DFT results

crystal & case & functional & remark & isotropic ²⁹Si hyperfine parameter A$_{iso}$ [MHz] & axial spin-dipolar term b of the ²⁹Si A-tensor (A∥ = a$_{iso}$ + 2b) [MHz] \\
\hline
c-Si & nearest-neighbor C$_{\mathrm{i}}$–Sb$_{\mathrm{Si}}$ pair, charge +2, spin 1/2, about Cs symmetry, nucleus: Si with 1 C at 1.77 Å and 2 Si at 2.29 Å, 1.77 Å from the atom with the most spin & DD-PBE0 on HSE06 geometries & the isotropic part lacks core polarization & 22.9 & 0.16 \\